DFT results

Ti4ZnN2 (Cmcm), (023) surface | r²SCAN | surface energy: 2.17 J/m²